PBEsol predicts that ordered Ba2Si0.5Ge0.5S2Se2 [Pm] (uniaxial strain ε = +1.5% along [010]) has a volume of 28.2 Å³ per atom.